* CsK2H6N3 [Cm]: GGA-PBEsol (remark: doubtful: the cell and its end members may not have kept one structure) ΔH_mix relative to CsH2N (Cm) and KH2N (Cm) 2.879 meV/atom